Calculated properties

Formula, Symmetry, Functional, Formation energy per atom [eV per atom]
orthorhombic LaInO3, Pnma, PBEsol, -2.57
Ta2V3Ni, R-3m, PET-OMat-S (machine-learned potential), -0.15
monoclinic Ta₂Nb₂Au, C2/m, MACE-MPA-0 (machine-learned potential), -0.02
Rb2NaLiZn2O4, Cm, MACE-MPA-0 (machine-learned potential), -1.48
tetragonal Al₄PN₂Sb, P4̄m2, r2SCAN, -0.62
Cd2NF, I41/amd, r2SCAN, -0.68
monoclinic K₃Rh₃TeSe₅, Cm, PET-OMat-S (machine-learned potential), -0.68
In4AlPSb4, R3m, HSE06, -0.22